First-principles data

- CdZn2Se3 (P3m1): PET-OMAD-S (machine-learned potential) bulk elastic modulus 57 GPa
- Al (Fm-3m): vdW-DF-cx bulk elastic modulus 80 GPa [measured: bulk modulus = 75 GPa (293 K)]